Bi3AgBa4O12 (Im-3m) / DFT-r2SCAN / D(EF) with spin-orbit interaction: 0.08 per eV per atom